DFT results

MgFeV(P2O7)2 in #1 by r²SCAN+U -> saturation magnetization 0.13 T